DFT results

SrCu3Au2 (P6/mmm) was studied in r2SCAN, where its formation energy equals -0.3 eV/atom.
Pt9In2Al (P4/mmm) was studied in r2SCAN, where its mean Bader effective charge QB of Pt equals -0.50 e, its mean Bader effective charge QB of In equals 1.14 e and its mean Bader effective charge QB of Al equals 2.18 e.